DFT results

compound & space group & experiment & functional & result \\
\hline
K5(CN2)2Br & I4/mmm & - & r2SCAN+rVV10 & mass density 2.51 g cm⁻³; signed distance to the hull of all other phases (positive above) 22 meV atom⁻¹; cohesive energy of the solid 4.23 eV atom⁻¹ \\
Hf$_4$Zr$_4$TlSi$_8$Sb$_4$Te$_4$ & Cmmm & - & r2SCAN+rVV10 & mass density 7.47 g cm⁻³; signed distance to the hull of all other phases (positive above) 24 meV atom⁻¹; cohesive energy of the solid 5.21 eV atom⁻¹; electronic density of states at the Fermi level N(E$_F$) 0.21 per eV per atom \\
Hf7N14NaSc6 & #148 & - & r2SCAN & mass density 8.93 g cm⁻³; signed distance to the hull of all other phases (positive above) 10 meV atom⁻¹; cohesive energy of the solid 6.90 eV atom⁻¹; electronic density of states at the Fermi level N(E$_F$) 0.19 per eV per atom \\
scandium(III) sulfide & P2$_1$/m & Sc2S3 (Fddd): density 2.91 g/cm³, cohesive energy 5.71 eV per atom (heats of formation) & r2SCAN+rVV10 & mass density 2.88 g cm⁻³; signed distance to the hull of all other phases (positive above) 73 meV atom⁻¹; cohesive energy of the solid 5.67 eV atom⁻¹ \\